DFT results

Compound; Space group; Functional; Result
C13H24OS2; P21; r2SCAN+SOC; "valence spin splitting 0.00 meV; conduction spin splitting 2 meV"
BaAg2SiTe2Se2; #42; r2SCAN+SOC; "valence spin splitting 3 meV; valence spin splitting coefficient α 0.13 eV Å; conduction spin splitting 0.00 meV; conduction spin splitting coefficient α 0.08 eV Å"
LiCa2IO6; #148; r2SCAN+SOC; "valence spin splitting 0.00 meV; valence spin splitting coefficient α 0.00 eV Å; conduction spin splitting 0.00 meV; conduction spin splitting coefficient α 0.00 eV Å"
K4Na2SbAs; P-6m2; r2SCAN+SOC; "valence spin splitting 0.00 meV; conduction spin splitting 0.00 meV"
SbCl4F; #82; r2SCAN+SOC; "valence spin splitting 12 meV; conduction spin splitting 0.00 meV"
NaAg2ScBr6; R3; r2SCAN+SOC; "valence spin splitting 15 meV; conduction spin splitting 0.00 meV"
Sr4GeP4; #218; r2SCAN+SOC; "valence spin splitting 0.00 meV; conduction spin splitting 0.00 meV"
Na6MgS4; #186; r2SCAN+SOC; "valence spin splitting 0.00 meV; conduction spin splitting 0.00 meV"
C8H24Cl2N2O; C2/c; r2SCAN+SOC; "valence spin splitting 0.00 meV; valence spin splitting coefficient α 0.00 eV Å; conduction spin splitting 0.00 meV; conduction spin splitting coefficient α 0.00 eV Å"
AcZnAsO; #129; r2SCAN+SOC; "valence spin splitting 0.00 meV; valence spin splitting coefficient α 0.00 eV Å; conduction spin splitting 0.00 meV; conduction spin splitting coefficient α 0.00 eV Å"
SrCa2Si3O9; P-1; r2SCAN+SOC; "valence spin splitting 0.00 meV; valence spin splitting coefficient α 0.00 eV Å; conduction spin splitting 0.00 meV; conduction spin splitting coefficient α 0.00 eV Å"
TiGeF6; #225; r2SCAN+SOC; "valence spin splitting 0.00 meV; valence spin splitting coefficient α 0.00 eV Å; conduction spin splitting 0.00 meV; conduction spin splitting coefficient α 0.00 eV Å"
HTeO3; #33; r2SCAN+SOC; "valence spin splitting 0.00 meV; conduction spin splitting 20 meV"
LiScSi2O6; #14; r2SCAN+SOC; "valence spin splitting 0.00 meV; valence spin splitting coefficient α 0.00 eV Å; conduction spin splitting 0.00 meV; conduction spin splitting coefficient α 0.00 eV Å"
ScInW2O8; #164; r2SCAN+SOC; "valence spin splitting 0.00 meV; valence spin splitting coefficient α 0.00 eV Å; conduction spin splitting 0.00 meV; conduction spin splitting coefficient α 0.00 eV Å"
C7H7ClN4; #14; r2SCAN+SOC; "valence spin splitting 0.00 meV; valence spin splitting coefficient α 0.00 eV Å; conduction spin splitting 0.00 meV; conduction spin splitting coefficient α 0.00 eV Å"
BaGeMoO6; #149; r2SCAN+SOC; "valence spin splitting 34 meV; valence spin splitting coefficient α 0.17 eV Å; conduction spin splitting 0.00 meV"
NaCuZrSeS2; #63; r2SCAN+SOC; "valence spin splitting 0.00 meV; valence spin splitting coefficient α 0.00 eV Å; conduction spin splitting 0.00 meV; conduction spin splitting coefficient α 0.00 eV Å"
C4H10Cl2GaN; #14; r2SCAN+SOC; "valence spin splitting 0.00 meV; valence spin splitting coefficient α 0.00 eV Å; conduction spin splitting 0.00 meV; conduction spin splitting coefficient α 0.00 eV Å"
Ba2ZnTeO6; #166; r2SCAN+SOC; "valence spin splitting 0.00 meV; valence spin splitting coefficient α 0.00 eV Å; conduction spin splitting 0.00 meV; conduction spin splitting coefficient α 0.00 eV Å"
C8H6Br4; P21/c; r2SCAN+SOC; "valence spin splitting 0.00 meV; valence spin splitting coefficient α 0.00 eV Å; conduction spin splitting 0.00 meV; conduction spin splitting coefficient α 0.00 eV Å"
PbAl2S4; #66; r2SCAN+SOC; "valence spin splitting 0.00 meV; valence spin splitting coefficient α 0.00 eV Å; conduction spin splitting 0.00 meV; conduction spin splitting coefficient α 0.00 eV Å"
Al2GeS4; C2/m; r2SCAN+SOC; "valence spin splitting 0.00 meV; valence spin splitting coefficient α 0.00 eV Å; conduction spin splitting 0.00 meV; conduction spin splitting coefficient α 0.00 eV Å"
AgAsSe3F6; #12; r2SCAN+SOC; "valence spin splitting 0.00 meV; valence spin splitting coefficient α 0.00 eV Å; conduction spin splitting 0.00 meV; conduction spin splitting coefficient α 0.00 eV Å"
Rb2CuAlP2; Ibam; r2SCAN+SOC; "valence spin splitting 0.00 meV; valence spin splitting coefficient α 0.00 eV Å; conduction spin splitting 0.00 meV; conduction spin splitting coefficient α 0.00 eV Å"
ordered BaTe0.75Se0.25; #47; r2SCAN+SOC; "valence spin splitting 0.00 meV; valence spin splitting coefficient α 0.00 eV Å; conduction spin splitting 0.00 meV; conduction spin splitting coefficient α 0.00 eV Å"
Tl5Nb2S4Cl9; Immm; r2SCAN+SOC; "valence spin splitting 0.00 meV; valence spin splitting coefficient α 0.00 eV Å; conduction spin splitting 0.00 meV; conduction spin splitting coefficient α 0.00 eV Å"
FrAuS2; #63; r2SCAN+SOC; "valence spin splitting 0.00 meV; valence spin splitting coefficient α 0.00 eV Å; conduction spin splitting 0.00 meV; conduction spin splitting coefficient α 0.00 eV Å"
Al17O21N3; #1; r2SCAN+SOC; "valence spin splitting 1 meV; conduction spin splitting 0.00 meV"
BaGa2GeO6; #15; r2SCAN+SOC; "valence spin splitting 0.00 meV; valence spin splitting coefficient α 0.00 eV Å; conduction spin splitting 0.00 meV; conduction spin splitting coefficient α 0.00 eV Å"
C6H6N2O4S; #4; r2SCAN+SOC; "valence spin splitting 0.00 meV; conduction spin splitting 0.00 meV"
C12H26N2O10; #2; r2SCAN+SOC; "valence spin splitting 0.00 meV; valence spin splitting coefficient α 0.00 eV Å; conduction spin splitting 0.00 meV; conduction spin splitting coefficient α 0.00 eV Å"